Computed values

At the LAK on r²SCAN geometries level, an O atom (bonded to 1 Ga and 2 Zn at 1.86 to 2.00 Å) in amorphous InGaZnO4 of low density (5.53 g/cm³) (defect-free, quenched sample 5) (remark: such values missed their lab check; a learned potential made the glass) shows a NQCC C_Q for ¹⁷O of 2.96 MHz.